First-principles data

Formula	Symmetry	Method	Offset of the lowest direct gap above the band gap calculated with DD-RSH-CAM [eV]
lanthanum disilicate	P2$_1$/c, No. 14	DD-RSH-CAM with spin-orbit coupling	0.12